Computed values

orthorhombic ZrSSe (Imma), selenium-site phosphorus, 1 in 8 by r2SCAN => cell parameter a 7.384 Å, b 7.630 Å, c-axis length 10.64 Å, average bond length at the dopant site (3 nearest neighbors) 2.581 Å, change in cell volume per atom -1.027 %
rhombohedral Ni2AuAlSb2 (R3m) by PBEsol => cell parameter a 4.160 Å, c-axis length 21.04 Å